First-principles data

Sc$_{2}$PdCu (No. 225)
functional: r2SCAN meta-GGA
density of electronic states g(E) within roughly 0.4 eV on either side of the Fermi level: 0.665 states/eV per atom

SrVCoP2 (I-4m2), Mn substituting for Co, 1 in 5
functional: HSE06 hybrid DFT
density of electronic states g(E) within roughly 0.4 eV on either side of the Fermi level: 0.286 states/eV per atom
spin polarisation near the Fermi level: 26.04 %
net magnetic moment of the simulation cell (spin only): 18.63 μ_B
highest spin magnetic moment among all atomic sites: 3.567 μ_B

cubic perovskite KCuF$_{3}$, neutral Vac$_{\mathrm{F}}$ center, supercell size: 40 atoms
functional: GGA-PBEsol
density of electronic states g(E) within roughly 0.4 eV on either side of the Fermi level: 0.338 states/eV per atom

Rh$_{2}$InP (No. 59)
functional: optPBE-vdW
density of electronic states g(E) within roughly 0.4 eV on either side of the Fermi level: 0.334 states/eV per atom

Pt$_{3}$Al (No. 140)
functional: HSE06 hybrid DFT
density of electronic states g(E) within roughly 0.4 eV on either side of the Fermi level: 0.390 states/eV per atom

Sr$_{8}$Pd$_{5}$Au (No. 82), Ag$_{\mathrm{Pd}}$ center (site 1 of 2), doped with 10% silver
functional: HSE06 hybrid DFT
density of electronic states g(E) within roughly 0.4 eV on either side of the Fermi level: 0.446 states/eV per atom

FeCo$_{2}$B$_{4}$ (No. 71)
functional: GGA-PBEsol
density of electronic states g(E) within roughly 0.4 eV on either side of the Fermi level: 0.563 states/eV per atom
spin polarisation near the Fermi level: -18.32 %
highest spin magnetic moment among all atomic sites: 1.239 μ_B

Ti$_{3}$Mo$_{2}$Ni (No. 123), neutral Vac$_{\mathrm{Ni}}$ center, supercell size: 24 atoms
functional: DFT-LDA
density of electronic states g(E) within roughly 0.4 eV on either side of the Fermi level: 1.214 states/eV per atom

Sr2Pd4PSb3 (P-4m2), S substituting for P, 1 in 4
functional: GGA-PBEsol
density of electronic states g(E) within roughly 0.4 eV on either side of the Fermi level: 0.469 states/eV per atom

Sr$_{2}$MgAg$_{4}$Ga$_{3}$ (No. 115), neutral Ga$_{\mathrm{i}}$ center, supercell size: 30 atoms
functional: TM
density of electronic states g(E) within roughly 0.4 eV on either side of the Fermi level: 0.478 states/eV per atom

Nb$_{3}$Te$_{4}$ (No. 176)
functional: BLYP
density of electronic states g(E) within roughly 0.4 eV on either side of the Fermi level: 0.483 states/eV per atom

Mg$_{3}$Pt$_{12}$Ge (No. 123), Cd$_{\mathrm{Mg}}$ center (site 1 of 2), 1 in every 6 substituted
functional: GGA-PBEsol
density of electronic states g(E) within roughly 0.4 eV on either side of the Fermi level: 0.690 states/eV per atom

HfZrIn$_{2}$N$_{4}$ (No. 74)
functional: r²SCAN+SOC
density of electronic states g(E) within roughly 0.4 eV on either side of the Fermi level: 0.170 states/eV per atom

MgZnGa (No. 187), Li$_{\mathrm{Zn}}$ center, 1 in every 12 substituted
functional: r2SCAN meta-GGA
density of electronic states g(E) within roughly 0.4 eV on either side of the Fermi level: 0.269 states/eV per atom

Y3Zr2N4 (P-3m1), neutral N vacancy (site 1 of 2), 36-atom cell
functional: GGA-PBEsol
density of electronic states g(E) within roughly 0.4 eV on either side of the Fermi level: 0.440 states/eV per atom

Pt$_{2}$Pd (No. 139), Co$_{\mathrm{Pt}}$ center, 1 in every 18 substituted
functional: SCAN+rVV10
density of electronic states g(E) within roughly 0.4 eV on either side of the Fermi level: 1.344 states/eV per atom
spin polarisation near the Fermi level: -9.96 %
highest spin magnetic moment among all atomic sites: 2.393 μ_B